Formula & Space group & Theory & G [GPa] & Young's modulus [GPa] \\
\hline
Bi2SeS2 & Pnma, orthorhombic & r2SCAN+rVV10 & 17 & 43 \\
Gd2CuTiO6 & P21/m, monoclinic & r2SCAN+U & 76 & 200 \\
Ba3IrN3 & P63/m, hexagonal & r2SCAN & 30 & 77 \\
LiBiGeS4 & P4/nnc & r2SCAN+rVV10 & 17 & 40 \\
Ba2GaNbO6 & Fm-3m, cubic & r2SCAN & 92 & 234 \\
Y2NF2 & P-3m1, trigonal & r2SCAN+D4 & 66 & 167 \\
LiAlGeSi6As2 & P3m1, trigonal & r2SCAN & 38 & 94 \\
Ba4Cu4Sn19 & I-43m & r2SCAN+rVV10 & 12 & 34 \\